Computed values

When KNaSr2Cl6 (space group R3) (under uniaxial strain of +1.5% in the [11-20] direction) is calculated with PBEsol+D3(BJ), the electron effective mass is 0.43 mₑ.

When LaHfSbO6 (space group P312) is calculated with mTASK (remark: doubtful: the run may have ended in a false, metastable or unconverged electronic or spin state), the electron effective mass is 0.77 mₑ.